Computed values

NbWMoS<sub>6</sub> (space group P3m1, #156) by SOGGA => density of states within about 0.4 eV of the Fermi energy 0.257 states/eV per atom
rutile tin dioxide (101) surface (space group P4<sub>2</sub>/mnm, #136), 8.0 Å thin film by r2SCAN+SOC => E<sub>vac</sub> − E<sub>VBM</sub> 7.42 eV; vs experimental value: SnO2 (P42/mnm): ionisation energy 7.9 eV
Y<sub>6</sub>NiSn<sub>2</sub> (space group P-62m, #189), lead at the tin position, substituted fraction x = 1/6 by vdW-DF2 (remark: doubtful: it includes the strain energy of another functional's geometry) => energy of substitution 0.35 eV
CaY<sub>2</sub>Te<sub>3</sub>, (010)-oriented film, thickness of about 9 Å, with substitution of the outermost Ca by Pb by r2SCAN meta-GGA => density of states within about 0.2 eV of the Fermi energy 0.643 states/eV per atom
TaMnRuGa (110) surface (space group F-43m, #216), 6.4 Å thin film by PBEsol+DMFT => maximum dynamically screened moment of a d shell in the paramagnetic state 3.003 μ_B, maximum instantaneous local moment of a d shell 3.283 μ_B
Zr<sub>2</sub>Sn<sub>2</sub>FeNi (space group P42<sub>1</sub>2, #90) by r2SCAN meta-GGA => density of states within about 0.4 eV of the Fermi energy 0.700 states/eV per atom
Na<sub>2</sub>CdSnBr<sub>6</sub> (space group R3, #146), indium at the tin position, substituted fraction x = 1/4 by DFT (PBEsol) => total spin moment per cell 1 μ_B, largest atomic spin magnetic moment 0.309 μ_B
YPtSi (space group Pnma), Zr substituting for Y, 1 in 8 by optB88-vdW => density of states within about 0.4 eV of the Fermi energy 0.411 states/eV per atom
Ni<sub>6</sub>HfGe<sub>4</sub> (space group P-6m2, #187), iron at the nickel position (11-fold site), substituted fraction x = 1/18 by DFT (PBEsol) => energy of substitution 0.33 eV
TlCuZrSe<sub>3</sub> (110) surface (space group Cmcm, #63), 3.7 Å thin film by DFT (PBEsol) => calculated band-gap energy 0.19 eV
V<sub>2</sub>Ir<sub>3</sub>Zn (101) surface (space group P4/mmm, #123), 10.7 Å thin film by DFT (PBEsol) => calculated band-gap energy 0.00 eV
Sb6Te3Se (space group Pm) by r2SCAN meta-GGA => heat of formation -0.06 eV per atom
CoTeMoO<sub>6</sub>, neutral oxygen vacancy defect (1-fold site) in a sheet, 36-atom supercell by r2SCAN meta-GGA (remark: not the ground state; doubtful) => E<sub>vac</sub> − E<sub>VBM</sub> 5.55 eV
MgAg<sub>2</sub>Sn (space group P4/mmm, #123), lead at the tin position, substituted fraction x = 1/8 by r2SCAN+SOC => density of states within about 0.4 eV of the Fermi energy 0.282 states/eV per atom
YbNiC2 (space group Amm2), (010) surface, 4.5 Å film by r2SCAN meta-GGA (remark: 4f levels left out) => calculated band-gap energy 0.68 eV
NiAg<sub>2</sub>Al<sub>4</sub> (space group I4mm, #107), neutral nickel-on-silver antisite defect (site 2 of 2), 35-atom supercell by r2SCAN meta-GGA => mean radial shift ⟨Δr⟩ of the defect's first neighbours (negative if inward) -0.072 Å, maximum host-atom displacement 0.102 Å
Ga6P2As3Sb (space group Cm), (010) surface, 6.0 Å film by r2SCAN meta-GGA => E<sub>vac</sub> − E<sub>CBM</sub> 4.52 eV
indium(I) selenide (space group C2/m, #12), lead at the indium position (next to 4 In and 2 Se), substituted fraction x = 1/16 by vdW-DF-C09 => density of states within about 0.4 eV of the Fermi energy 0.232 states/eV per atom
Zr2AuGe2 (space group P4/mbm), (100) surface, 6.8 Å film by MS1 => E<sub>vac</sub> − E<sub>F</sub> 3.37 eV
NaAlSe<sub>2</sub> (110) surface (space group I-42d, #122), 11.7 Å thin film by rev-vdW-DF2 => E<sub>vac</sub> − E<sub>CBM</sub> 3.20 eV
orthorhombic silicon diselenide, copper at the silicon position, substituted fraction x = 1/12 by r2SCAN+D3(BJ) => total spin moment per cell 1 μ_B, largest atomic spin magnetic moment 0.182 μ_B
niobium pentaiodide (space group P2<sub>1</sub>/c, #14), zirconium at the niobium position, 25% Zr doping by r2SCAN+D3(BJ) => lattice parameter along the a axis 10.73 Å, cell parameter along the b axis 6.427 Å, lattice constant c 14.21 Å, average distance from the impurity site to the 6 nearest atoms 2.861 Å, ΔV<sub>atom</sub>/V<sub>atom</sub> -0.256 %
Mg<sub>6</sub>Cd<sub>15</sub>SbTe<sub>20</sub> (space group Cm, #8) by DFT (PBEsol) (remark: doubtful: the moment doesn't fit the electron count, so bands are partly filled on this k-mesh) => largest atomic spin magnetic moment 0.089 μ_B
Ba2As (space group Fm-3m), (110) surface, 16.4 Å film by vdW-DF3-opt2 => density of states within about 0.2 eV of the Fermi energy 0.877 states/eV per atom